At the DFT-LDA level, Cd1 Hg1 S2 (space group No. 186) ([0001], [11$\bar{2}$0] shear strain component = +1.5%) shows a strain energy of 0.229 meV atom⁻¹ and a shear stress τ of 0.203 GPa.

At the rigid-ion Morse (force field) level, O6 Sn1 Sr2 Ti1 (space group No. 87) (+0.5% equibiaxial strain in (001)) (remark: doubtful) shows a strain energy of 0.556 meV atom⁻¹ and a mean in-plane stress σ$_∥$ (positive = tensile) of 1.374 GPa.